Calculated properties

When Ni4Au2CuAgPb8 (space group C2/m) is calculated with r2SCAN, the shortest Pb nearest-neighbour distance is 2.649 angstrom and the maximum first-shell Pb–neighbour separation r_max is 2.924 angstrom.
We ran HSE06 on Pb4Sn3S6Se (space group Cm) (+2% uniaxial strain along [010], other dimensions held) (remark: doubtful: a control may not isolate what it is meant to, or may not be quite as described) and found that its shortest Pb nearest-neighbour distance is 2.804 angstrom and its maximum first-shell Pb–neighbour separation r_max is 3.214 angstrom.